With DFT-HSE06, we obtain for Bi2MgSnO6 (P21/c) a calculated least direct gap of 4.17 eV, a calculated band gap with spin-orbit coupling of 3.50 eV and a calculated least direct gap with spin-orbit coupling of 3.63 eV.

With DFT-r2SCAN, we obtain for CePd2Al2 (P4/nmm) a site moments (Ce) of 1.01 μB.

Calculations on SrMg2Sb2 (P-3m1) with GW (G0W0 from r²SCAN) yield a calculated least direct gap of 2.67 eV, a quasiparticle weight at valence top of 0.78, a quasiparticle weight at conduction bottom of 0.79, a calculated band gap with spin-orbit coupling of 1.74 eV and a calculated least direct gap with spin-orbit coupling of 2.47 eV.

With DFT-r2SCAN, we obtain for Zr5Ni2Rh (I4/mcm) a mean Bader charge (Zr) of 1.16 e, a mean Bader charge (Ni) of -1.61 e and a mean Bader charge (Rh) of -2.61 e.

Calculations on FeCoGa (P-3m1) with DFT-r2SCAN yield a log moment slope with log volume of 0.82 and a hydrostatic bulk modulus of 161 GPa.

Calculations on InF (Pnma) with r²SCAN+rVV10 yield a volume of 18.9 Å³/atom.

Calculations on V2MoF8 (C2/m) with r²SCAN+U yield an elastic constant (C44) of 25.6 GPa, an elastic constant (C55) of 17.6 GPa, an elastic constant (C66) of 24.7 GPa, an elastic constant (C15) of -20.3 GPa, an elastic constant (C25) of 7.3 GPa and an elastic constant (C35) of -3.8 GPa.

Calculations on Pb2CeMnO6 (C2/m) with r²SCAN+U yield an electron mass (along b) of 13 m_e and an electron mass (at 8° from [10−1]) of 40 m_e.

With r²SCAN+rVV10, we obtain for CuMnP2Se6 (C2) a nearest neighbours (P–Se) of 2.19 Å, a nearest neighbours (Cu–Se) of 2.56 Å and a nearest neighbours (Mn–Se) of 2.64 Å.

Calculations on MnScF7 (P2_1) with DFT-HSE06 yield a sizes of the largest moments within atomic spheres (Mn) of 2.45 μB.

With r²SCAN shifted to the HSE06 gap, we obtain for RbCdSbF6 (P3) a refractive index at 589 nm (across c) of 1.65 and a refractive index at 589 nm (along c) of 1.56.

With DFT-HSE06, we obtain for RbFeSe2 (C2/c) a calculated band gap of 2.05 eV.

With DFT-r2SCAN, we obtain for Cu2BS3 (Cc) an elastic constant (C11) of 170 GPa, an elastic constant (C12) of 79.4 GPa, an elastic constant (C13) of 66.5 GPa, an elastic constant (C22) of 192 GPa, an elastic constant (C23) of 56.6 GPa and an elastic constant (C33) of 183 GPa.

Calculations on Sc6Ni5Pt (Cmmm) with DFT-r2SCAN yield an elastic constant (C11) of 189 GPa, an elastic constant (C12) of 84.7 GPa, an elastic constant (C13) of 92.9 GPa, an elastic constant (C22) of 188 GPa, an elastic constant (C23) of 91.6 GPa and an elastic constant (C33) of 181 GPa.

With DFT-r2SCAN, we obtain for SrRuPdAs2 (I-4m2) a mean Bader charge (Sr) of 1.43 e, a mean Bader charge (Ru) of -0.11 e, a mean Bader charge (Pd) of -0.30 e and a mean Bader charge (As) of -0.51 e.

Calculations on Sr14Nb6O29 (P1) with DFT-r2SCAN yield a mean Bader basin volume (Sr) of 17.2 Å³, a mean Bader basin volume (Nb) of 9.9 Å³ and a mean Bader basin volume (O) of 16.1 Å³.

With DFT-r2SCAN, we obtain for Au6ZnGe2 (C2/m) a colour CIELAB (L*) of 87, a colour CIELAB (a*) of 0.00, a colour CIELAB (b*) of 4 and a colour CIELAB (C*) of 4.

Calculations on Fe5Ga2Al (I4/mmm) with DFT-r2SCAN yield a site moments (Ga) of -0.09 μB and a site moments (Al) of -0.09 μB.

Calculations on V3Co3Ga2 (Pn-3m) with DFT-r2SCAN yield a states at the Fermi level per eV per atom of its element (V 3d) of 0.75, a states at the Fermi level per eV per atom of its element (Co 3d) of 0.50, a states at the Fermi level per eV per atom of its element (Ga 4s) of 0.016 and a states at the Fermi level per eV per atom of its element (Ga 4p) of 0.095.

Calculations on Hf2Cd (I4/mmm) with DFT-r2SCAN yield a states at the Fermi level per eV per atom of its element (Hf 5d) of 0.62 and a states at the Fermi level per eV per atom of its element (Cd 4d) of 0.007.

With DFT-HSE06, we obtain for Ba4U3O10 (C2) a calculated band gap of 1.71 eV.

Calculations on CsAgCeBr6 (P-31c) with r²SCAN+rVV10 yield an electron density of states mass of 36 m_e, an effective density of conduction states at 300 K of 5.5e+21 per cm³, a distance to the next conduction band of 0.00 eV, a hole mass of 14 m_e, a hole density of states mass of 13 m_e and an effective density of valence states at 300 K of 1.2e+21 per cm³.

Calculations on Zr4Ir3 (R-3m) with DFT-r2SCAN yield a colour CIELAB (L*) of 75, a colour CIELAB (a*) of 2, a colour CIELAB (b*) of 9 and a colour CIELAB (C*) of 9.

With r²SCAN+rVV10 shifted to the HSE06 gap, we obtain for tellurite (TeO2) a refractive index at 589 nm (along a) of 2.32, a refractive index at 589 nm (along b) of 2.26 and a refractive index at 589 nm (along c) of 2.01. Experimentally, it has a refractive index of 2.18 (tellurite, orthorhombic, at 671 nm).

With DFT-r2SCAN, we obtain for BaSi2O2N2 (Pbcn) a mean Bader charge (Ba) of 1.62 e, a mean Bader charge (Si) of 3.23 e, a mean Bader charge (O) of -1.62 e and a mean Bader charge (N) of -2.41 e.

Calculations on Y2Ni3CuSi4 (P-4m2) with DFT-r2SCAN yield an absorption of a small sphere in water (400 to 700 nm) of 20 μm²/μm³ and an absorption of a small sphere in water (700 to 1350 nm) of 7.6 μm²/μm³.

Calculations on SrCaAuAs (F-43m) with r²SCAN+rVV10 yield a distance to the next valence band of 1.18 eV.

With DFT-HSE06, we obtain for KCoCrF6 (P-1) a sizes of the largest moments within atomic spheres (Co) of 2.64 μB and a sizes of the largest moments within atomic spheres (Cr) of 2.42 μB.

With r²SCAN+rVV10, we obtain for C16H12ClFO2S (P-1) a hole mass (at 27° from a) of 5.2 m_e, a hole mass (at 17° from the normal to the ab plane) of 9.8 m_e and a hole mass (at 8° from b) of 15 m_e.

With r²SCAN shifted to the HSE06 gap + SOC, we obtain for BiCuOSe (P4/nmm) a refractive index at 589 nm (across c) of 3.58 and a refractive index at 589 nm (along c) of 3.92.

With DFT-r2SCAN, we obtain for Ta4CS5 (C2/m) a nearest neighbours (Ta–C) of 2.10 Å and a nearest neighbours (Ta–S) of 2.44 Å.

With DFT-r2SCAN, we obtain for BaPdMoO6 (P312) an electron effective mass of 3.40 m_e.